DFT results

Within DFT (PBEsol), Ta2NiAs in P2_1/m, #11 is found to have a modulus of elasticity in shear of 100 GPa and an E of 262 GPa.

Within DFT (r2SCAN), cubic YSn3 is found to have a modulus of elasticity in shear of 14 GPa and an E of 40 GPa.

Within r2SCAN+rVV10, Cu2ZrSe3 in C2/m, #12 is found to have a modulus of elasticity in shear of 26 GPa and an E of 67 GPa.

Hf5Sn4 in P6_3/mcm, #193 was studied in r2SCAN+rVV10, where its modulus of elasticity in shear equals 73 GPa and its E equals 182 GPa.

Mn5Ge3 in P6_3/mcm, #193 was studied in DFT (r2SCAN), where its modulus of elasticity in shear equals 61 GPa and its E equals 153 GPa.

Within DFT (r2SCAN), ThSc4 in Cmmm, #65 is found to have a modulus of elasticity in shear of 37 GPa and an E of 91 GPa.

HfVSi in P4/nmm, #129 was studied in DFT (r2SCAN), where its modulus of elasticity in shear equals 80 GPa and its E equals 207 GPa.

TiTe3 in P2_1/m, #11 was studied in r2SCAN+rVV10, where its modulus of elasticity in shear equals 17 GPa and its E equals 43 GPa.

Heusler Co2FeIn was studied in DFT (r2SCAN), where its modulus of elasticity in shear equals 74 GPa and its E equals 194 GPa.

Ni was studied in DFT (PBEsol), where its modulus of elasticity in shear equals 110 GPa and its E equals 284 GPa. Experiment gives Ni (Fm-3m) a shear modulus of 80 GPa and a Young's modulus of 200 GPa (fcc, 298 K).

SrHfO3 in Pnma was studied in DFT (r2SCAN), where its modulus of elasticity in shear equals 97 GPa and its E equals 243 GPa. Experimentally, it has a shear modulus of 87.9 GPa (orthorhombic perovskite, ceramic, 298 K, 91% dense, ultrasonic pulse-echo) and a Young's modulus of 194 GPa (perovskite).

Within r2SCAN+rVV10, CuAlSiSe4 in I-4, #82 is found to have a modulus of elasticity in shear of 27 GPa and an E of 69 GPa.